Computed values

Sc8Si4TeSe3 (R-3m) by HSE (remark: doubtful: it includes the strain energy of another functional's geometry) → Sc2SiTe–Sc2SiSe mixing energy (R-3m endmembers as reference) 13.27 meV atom⁻¹